DFT results

According to r²SCAN, an O atom (neighbours Ga at 1.89 Å (which has 5 O), Ga at 1.92 Å (4 O), Zn at 1.93 Å (4 O); 3.53 Å from the defect) at interstitial H (charge -1; as H on metal; nearest metals Ga at 1.7 Å, Zn at 1.8 Å, Zn at 2.6 Å, In at 3.0 Å and Ga at 3.1 Å) in non-crystalline InGaZnO₄ formed by cooling at 270 kelvin per picosecond (remark: not checked against measurements; a learned potential made the glass; usually not the lowest form at this charge; without the cell's charged background, about 0.2 eV higher per unit of positive charge; with the core hole its sign may differ) has an initial-state O 1s core-level shift (CLS) from the mean O binding energy in the defect-free film of -0.28 eV and a change in the atom's initial-state O 1s binding energy on introducing the defect of -0.48 eV.